DFT results

1. gas-phase negative ion formation via e⁻ + GaH2(PH3) → GaH(PH3)⁻ + H: ωB97M-V//ωB97X-D3(BJ) (remark: not checked against measurements) thermodynamic threshold (T = 0 K) 1.75 eV
2. the gas-phase dissociative electron attachment e⁻ + ZrCl3(OSiMe3) → ZrCl3 + OSiMe3⁻: r2SCAN-D4//ωB97X-D3(BJ) (remark: not checked against measurements) thermodynamic threshold (T = 0 K) 2.86 eV
3. gas-phase dissociative electron attachment e⁻ + SnH2(OMe) → SnH2 + OCH3⁻: B2GP-PLYP-D3(BJ)//ωB97X-D3(BJ) (remark: not checked against measurements) thermodynamic threshold (T = 0 K) 0.69 eV
4. gas-phase dissociative ionization e⁻ + MoCpCl(CO)3 → MoCl(CO)3⁺ + Cp + 2 e⁻: PBE0-D3(BJ)//ωB97X-D3(BJ) (remark: not checked against measurements) thermodynamic threshold (T = 0 K) 11.72 eV
5. the gas-phase ion-pair formation e⁻ + Ir(NMe2)3 → Ir(NMe2)2⁺ + NMe2⁻ + e⁻: r2SCAN-D4//ωB97X-D3(BJ) (remark: not checked against measurements; a ground state's spin is unsure) thermodynamic threshold (T = 0 K) 9.43 eV
6. the gas-phase dissociative ionization e⁻ + AsH2(CF3) → AsH(CF3) + H⁺ + 2 e⁻: PBE0-D3(BJ)//ωB97X-D3(BJ) (remark: not checked against measurements) thermodynamic threshold (T = 0 K) 16.68 eV
7. gas-phase ion-pair formation e⁻ + ZrCp → Zr⁺ + Cp⁻ + e⁻: r2SCAN-D4//ωB97X-D3(BJ) (remark: not checked against measurements; a ground state's spin is unsure; an atom's spin-orbit lowering may be too small) thermodynamic threshold (T = 0 K) 8.96 eV
8. dissociative electron capture by gaseous GeH3(OH) to give GeH2(OH) + H⁻: PBE0-D3(BJ)//ωB97X-D3(BJ) (remark: not checked against measurements) thermodynamic threshold (T = 0 K) 2.79 eV
9. process CoHF2(g) + e⁻ → CoF2(g) + H⁺(g) + 2e⁻: r2SCAN-D4//ωB97X-D3(BJ) (remark: not checked against measurements) thermodynamic threshold (T = 0 K) 15.35 eV
10. gas-phase negative ion formation via e⁻ + CoCl2Br → CoCl2⁻ + Br: ωB97M-V//ωB97X-D3(BJ) (remark: not checked against measurements) thermodynamic threshold (T = 0 K) -1.55 eV
11. gas-phase ion-pair formation e⁻ + Hf(NMe2)2 → Hf(NMe2)⁺ + NMe2⁻ + e⁻: B2GP-PLYP-D3(BJ)//ωB97X-D3(BJ) (remark: not checked against measurements) thermodynamic threshold (T = 0 K) 9.36 eV
12. the gas-phase dissociative electron attachment e⁻ + GeMeBr → GeBr⁻ + CH3: ωB97M-V//ωB97X-D3(BJ) (remark: not checked against measurements) thermodynamic threshold (T = 0 K) 1.36 eV
13. gas-phase ion-pair formation e⁻ + SnH2(NMe2) → SnH(NMe2)⁺ + H⁻ + e⁻: ωB97M-V//ωB97X-D3(BJ) (remark: not checked against measurements) thermodynamic threshold (T = 0 K) 8.45 eV
14. the gas-phase dissociative electron attachment e⁻ + Bi(SiH3)2 → Bi(SiH3) + SiH3⁻: PBE0-D3(BJ)//ωB97X-D3(BJ) (remark: not checked against measurements) thermodynamic threshold (T = 0 K) 0.69 eV
15. gas-phase negative ion formation via e⁻ + WO2Cl2 → WOCl2⁻ + O: B2GP-PLYP-D3(BJ)//ωB97X-D3(BJ) (remark: not checked against measurements) thermodynamic threshold (T = 0 K) 5.34 eV
16. gas-phase dissociative electron attachment e⁻ + NiCp → Ni + Cp⁻: PBE0-D3(BJ)//ωB97X-D3(BJ) (remark: not checked against measurements) thermodynamic threshold (T = 0 K) 0.96 eV
17. gas-phase dissociative electron attachment e⁻ + BH2(tBu) → BH(tBu)⁻ + H: B2GP-PLYP-D3(BJ)//ωB97X-D3(BJ) (remark: not checked against measurements; a ground state's spin is unsure) thermodynamic threshold (T = 0 K) 4.27 eV
18. gas-phase dissociative electron attachment e⁻ + Zr(MeCp)2Me → Zr(MeCp)2 + CH3⁻: ωB97M-V//ωB97X-D3(BJ) (remark: not checked against measurements) thermodynamic threshold (T = 0 K) 2.97 eV
19. the gas-phase dissociative ionization e⁻ + NbCl5(CO) → NbCl5⁺ + CO + 2 e⁻: B2GP-PLYP-D3(BJ)//ωB97X-D3(BJ) (remark: not checked against measurements) thermodynamic threshold (T = 0 K) 10.53 eV
20. electron-impact ion-pair formation from gas-phase GaCl2(PH3) giving GaCl(PH3)⁺ and Cl⁻: r2SCAN-D4//ωB97X-D3(BJ) (remark: not checked against measurements) thermodynamic threshold (T = 0 K) 7.13 eV
21. the gas-phase dissociative ionization e⁻ + tBuNH2 → tBu⁺ + NH2 + 2 e⁻, parent molecule: tert-butylamine: ωB97M-V//ωB97X-D3(BJ) thermodynamic threshold (T = 0 K) 10.21 eV
22. electron-impact ion-pair formation from gas-phase CFCl2I giving CCl2I⁺ and F⁻: B2GP-PLYP-D3(BJ)//ωB97X-D3(BJ) (remark: not checked against measurements) thermodynamic threshold (T = 0 K) 8.69 eV
23. gas-phase dissociative electron attachment e⁻ + CH2(SiMe3)2 → (CH3)2SiCH2Si(CH3)3⁻ + CH3, parent molecule: bis(trimethylsilyl)methane: CCSD(T)//ωB97X-D3(BJ) (remark: not checked against measurements) thermodynamic threshold (T = 0 K) 2.82 eV
24. reaction GeFBr2(g) + e⁻ → GeFBr⁺(g) + Br(g) + 2e⁻: r2SCAN-D4//ωB97X-D3(BJ) (remark: not checked against measurements) thermodynamic threshold (T = 0 K) 11.81 eV
25. electron-impact ion-pair formation from gas-phase TeO3 giving TeO2⁺ and O⁻: CCSD(T)//ωB97X-D3(BJ) (remark: not checked against measurements; spin-contaminated) thermodynamic threshold (T = 0 K) 11.43 eV
26. the gas-phase ion-pair formation e⁻ + HfO(OH)2 → HfO(OH)⁺ + OH⁻ + e⁻: ωB97M-V//ωB97X-D3(BJ) (remark: not checked against measurements) thermodynamic threshold (T = 0 K) 10.74 eV
27. the gas-phase dissociative electron attachment e⁻ + AlMe3(OH2) → AlMe3⁻ + H2O: ωB97M-V//ωB97X-D3(BJ) (remark: not checked against measurements) thermodynamic threshold (T = 0 K) 0.85 eV
28. dipolar dissociation (DD) channel e⁻ + Co(SiH3)(CO)2 → [SiH3]⁻ + [Co(CO)2]⁺ + e⁻ (gas phase): PBE0-D3(BJ)//ωB97X-D3(BJ) (remark: not checked against measurements; a ground state's spin is unsure) thermodynamic threshold (T = 0 K) 7.46 eV
29. gas-phase dissociative electron attachment e⁻ + Te(SiMe3)Cl → Te(SiMe3) + Cl⁻: ωB97M-V//ωB97X-D3(BJ) (remark: not checked against measurements) thermodynamic threshold (T = 0 K) -0.99 eV
30. electron-impact ion-pair formation from gas-phase NbO2Cl giving NbO2⁺ and Cl⁻: r2SCAN-D4//ωB97X-D3(BJ) (remark: not checked against measurements) thermodynamic threshold (T = 0 K) 9.04 eV
31. gas-phase dissociative ionization e⁻ + SnMe3(NEt2) → SnMe2(NEt2) + CH3⁺ + 2 e⁻: PBE0-D3(BJ)//ωB97X-D3(BJ) (remark: not checked against measurements) thermodynamic threshold (T = 0 K) 12.70 eV
32. the gas-phase dissociative ionization e⁻ + SiFClI → SiFCl⁺ + I + 2 e⁻: ωB97M-V//ωB97X-D3(BJ) (remark: not checked against measurements) thermodynamic threshold (T = 0 K) 11.18 eV